the aqueous cleavage of the Ge-H bond of GeH2(GeH3)-H (a cluster model of germanium) by OH⁻ with N(CH3)4⁺, 3 further explicit waters, etchant at 1 mol/L, its parts already together, direct path with no adduct
functional: r²SCAN-D4/SMD//B3LYP-D4
remark: this method missed its lab check; rough, as its top isn't a saddle; ωB97M-V's barriers for Ge and SiGe are far above those from measured etch rates
maximum Gibbs energy rise from the reactants or any minimum to a later transition state at 25 °C: 117.2 kJ/mol
log10 of the pseudo-first-order Eyring rate constant per bond in s⁻¹ at 25 °C and 1 mol/L preassociated etchant: -7.7

aqueous cleavage of the Si-Sb bond of SiF3-SbH2 (a cluster model of antimony-doped silicon) by F⁻, 3 additional explicit waters, etchant concentration 1 mol/L, associative mechanism, alternative to the lowest-energy path located
functional: PBE0-D3(BJ)/SMD//B3LYP-D4
remark: this method missed its lab check; rough, as a constrained structure stands in for a saddle
maximum Gibbs energy rise from the reactants or any minimum to a later transition state at 25 °C: 39.8 kJ/mol

wet chemical oxidation of the Ga-P bond in GaP (cluster model Ga(OH)₂(H₂O)-PH₂) by aqueous H₂O₂, +1 explicit H2O, [etchant] = 1 M, multi-step oxidation mechanism
functional: r²SCAN-D4/SMD//B3LYP-D4
remark: this method missed its lab check; B3LYP-D4 and ωB97M-V disagree, so the saddle may be misplaced; the metal has fewer neighbors than in many solids, so may react far more easily than its film; the metal may hold too few waters; ωB97M-V's barriers on metals are below measured ones
maximum Gibbs energy rise from the reactants or any minimum to a later transition state at 25 °C: 59.1 kJ/mol
log10 of the pseudo-first-order Eyring rate constant per bond in s⁻¹ at 25 °C and 1 mol/L etchant: 2.4

F⁻-induced Si–O bond scission in the SiO₂ model cluster Si(OSiH₃)(OH)₂-OSiH₃ in water, associative pathway, 6 additional explicit waters, etchant concentration 1 mol/L
functional: LC-ωPBE-D3(BJ)/SMD//B3LYP-D4
remark: this method missed its lab check
maximum Gibbs energy rise from the reactants or any minimum to a later transition state at 25 °C: 68.0 kJ/mol
log10 of the pseudo-first-order Eyring rate constant per bond in s⁻¹ at 25 °C and 1 mol/L etchant: 0.9

F⁻-induced Si–N bond scission in the SiCN model cluster Si(OH)₃-N(CH₃)SiH₃ in water, associative pathway, 3 additional explicit waters, etchant concentration 1 mol/L
functional: r²SCAN-D4/SMD//B3LYP-D4
remark: this method missed its lab check; ωB97M-V's Si-N barriers are far below those from measured etch rates
maximum Gibbs energy rise from the reactants or any minimum to a later transition state at 25 °C: 48.4 kJ/mol
log10 of the pseudo-first-order Eyring rate constant per bond in s⁻¹ at 25 °C and 1 mol/L etchant: 4.3

aqueous cleavage of the Si-Si bond of SiH-Si at a corner of a ten-atom cage cut from silicon and capped with H, as on a (111) face (a cluster model of silicon) by HF with H3O⁺, 3 additional explicit water molecules, 1 M preassociated etchant, direct pathway without adduct formation
functional: r²SCAN-D4/SMD//B3LYP-D4
remark: this method missed its lab check
maximum Gibbs energy rise from the reactants or any minimum to a later transition state at 25 °C: 158.4 kJ/mol
log10 of the pseudo-first-order Eyring rate constant per bond in s⁻¹ at 25 °C and 1 mol/L preassociated etchant: -15.0

hydrolytic cleavage of the silicon–carbon bond in SiF₃-CH₂CH₂SiH₃ (a molecular model for SiC or SiCO) by H₃O⁺ in aqueous acid, associative pathway, 3 additional explicit waters, etchant concentration 1 mol/L
functional: ωB97M-V/C-PCM//B3LYP-D4
remark: this method missed its lab check; probably too high, as the hydronium must stay beside the bond
maximum Gibbs energy rise from the reactants or any minimum to a later transition state at 25 °C: 197.1 kJ/mol
log10 of the pseudo-first-order Eyring rate constant per bond in s⁻¹ at 25 °C and 1 mol/L etchant: -21.7

aqueous-phase H₂O₂ oxidation of the SiH(SiH₃)₂-SiH₃ cluster model of Si at its Si-Si bond, no supplementary explicit waters, 1 mol·L⁻¹ etchant, one-step oxidation pathway
functional: DLPNO-CCSD(T)/CBS//B3LYP-D4 plus ωB97M-V/SMD solvation
remark: this method missed its lab check; another saddle is lower in this method
maximum Gibbs energy rise from the reactants or any minimum to a later transition state at 25 °C: 170.7 kJ/mol
log10 of the pseudo-first-order Eyring rate constant per bond in s⁻¹ at 25 °C and 1 mol/L etchant: -17.1